| crystal | symmetry | case | method | remark | result |
|---|---|---|---|---|---|
| BeZn₃Se₄ | P-43m | substitutional Ga impurity at the Zn site, 1 in 12 | r²SCAN | - | total spin moment m_s of the cell 0.926 μB; largest local magnetic moment (spin contribution) 0.246 μB |
| K2TlGaF6 | R-3 | Se substituting for F, 1 in 18 | r²SCAN+rVV10 | - | total spin moment m_s of the cell 1 μB; largest local magnetic moment (spin contribution) 0.477 μB |
| Rh2O3(II)-type aluminum oxide | - | substitutional Hg impurity at the Al site, 1 in 16 | PBEsol | doubtful: the cell isn't fully relaxed | total spin moment m_s of the cell 1 μB; largest local magnetic moment (spin contribution) 0.219 μB |
| InGa3AlN5 | Imm2 | neutral In vacancy, 50-atom cell | TM | - | total spin moment m_s of the cell 3.002 μB; largest local magnetic moment (spin contribution) 0.486 μB |
| orthorhombic Ca₃Mn₂O₇ | Cmc2₁ | substitutional F impurity at the O site (site 3 of 4), 1 in 28 | r²SCAN+rVV10 | not the ground state | total spin moment m_s of the cell 25 μB; largest local magnetic moment (spin contribution) 2.764 μB |
| Ti₃VO₈ | P2/m | substitutional Cl impurity at the O site (site 4 of 4), 1 in 32 | r²SCAN | - | total spin moment m_s of the cell 5 μB; largest local magnetic moment (spin contribution) 1.118 μB |
| Mg₂Cd₃S₄Te | I-4m2 | substitutional Cu impurity at the Mg site, 10% Cu | r²SCAN+D3(BJ)-ATM | - | total spin moment m_s of the cell 0.956 μB; largest local magnetic moment (spin contribution) 0.325 μB |
| GaAl6P4As3 | R3m | neutral Ga-on-P antisite (site 4 of 4), 42-atom cell | LDA | doubtful: the moment doesn't fit the electron count, so bands are partly filled on this k-mesh | total spin moment m_s of the cell 1.749 μB; largest local magnetic moment (spin contribution) 0.573 μB |
| zinc blende ZnS | F-43m | substitutional B impurity at the Zn site, 1 in 27 | r²SCAN+D3(BJ)-ATM | doubtful | total spin moment m_s of the cell 0.250 μB; largest local magnetic moment (spin contribution) 0.042 μB |
| ZnAlSiN₃ | P1 | substitutional Pb impurity at the Al site, 1 in 6 | mBJ | - | total spin moment m_s of the cell 1 μB; largest local magnetic moment (spin contribution) 0.208 μB |
| MgGe2O5 | C2/c | Al substituting for Ge (4-fold site), 1 in 8 | PBEsol | doubtful | total spin moment m_s of the cell 0.333 μB; largest local magnetic moment (spin contribution) 0.112 μB |
| stishovite (silicon dioxide) | - | substitutional vanadium impurity at the Si site, 1 in 16 | r²SCAN | - | total spin moment m_s of the cell 1 μB; largest local magnetic moment (spin contribution) 0.866 μB |
| Cs₃PdH₅ | P4/mbm | neutral Cu interstitial defect, 36-atom cell | optPBE-vdW | - | total spin moment m_s of the cell 0.934 μB; largest local magnetic moment (spin contribution) 0.149 μB |
| YOCl | R-3m | F substituting for O, 1 in 8 | rVV10 | - | total spin moment m_s of the cell 1 μB; largest local magnetic moment (spin contribution) 0.049 μB |
| InCrS₃ | - | substitutional Cl impurity at the S site (next to 1 Cr and 2 In) in a sheet, 1 in 12 | MS0 | - | total spin moment m_s of the cell 13 μB; largest local magnetic moment (spin contribution) 3.590 μB |
| MgZn₂S₂Se | P3m1 | neutral Mg vacancy defect (next to 4 S), 48-atom cell | r²SCAN+D3(BJ) | doubtful: the moment doesn't fit the electron count, so bands are partly filled on this k-mesh | total spin moment m_s of the cell 1.556 μB; largest local magnetic moment (spin contribution) 0.273 μB |
| Cs₂SeS₂ | Cmc2₁ | substitutional As impurity at the S site, 1 in 12 | PBEsol | - | total spin moment m_s of the cell 1 μB; largest local magnetic moment (spin contribution) 0.260 μB |
| Sc₂In₃AlN₆ | P31m | substitutional Si impurity at the N site (next to 3 In and 1 Sc), 1 in 18 | PBEsol | doubtful: the moment doesn't fit the electron count, so bands are partly filled on this k-mesh | total spin moment m_s of the cell 0.776 μB; largest local magnetic moment (spin contribution) 0.123 μB |
| W2MoTe6 | P-6m2 | Bi substituting for Mo, 1 in 4 | SCAN+rVV10 | doubtful: the moment doesn't fit the electron count, so bands are partly filled on this k-mesh | total spin moment m_s of the cell 1.222 μB; largest local magnetic moment (spin contribution) 0.251 μB |
| SrBiAsO₅ | P-1 | substitutional Cl impurity at the O site (site 5 of 5), 1 in 30 | MGGAC | - | total spin moment m_s of the cell 1.028 μB; largest local magnetic moment (spin contribution) 0.279 μB |
| ordered SnS₁.₂Se₀.₈ | - | substitutional N impurity at the S site (site 2 of 3) in a sheet, 1 in 12 | r²SCAN+rVV10 | - | total spin moment m_s of the cell 1 μB; largest local magnetic moment (spin contribution) 0.763 μB |
| Ruddlesden-Popper Ba₂ZrO₄ | - | substitutional Ti impurity at the Ba site, 1 in 10 | PBEsol+SOC | doubtful: the moment doesn't fit the electron count, so bands are partly filled on this k-mesh | total spin moment m_s of the cell 1.782 μB; largest local magnetic moment (spin contribution) 0.834 μB; maximum absolute m_orb over all atomic sites 0.028 μB |
| Sn₅Ge₄Si₃ | P3m1 | substitutional Bi impurity at the Si site (next to 3 Ge and 1 Sn), 1 in 9 | LDA | doubtful | total spin moment m_s of the cell 0.287 μB; largest local magnetic moment (spin contribution) 0.010 μB |
| ordered Cs₀.₅Li₀.₅Cl | P4/nmm | substitutional Te impurity at the Cl site (6-fold site), 1 in 16 | PBEsol+D3(BJ) | - | total spin moment m_s of the cell 1 μB; largest local magnetic moment (spin contribution) 0.852 μB |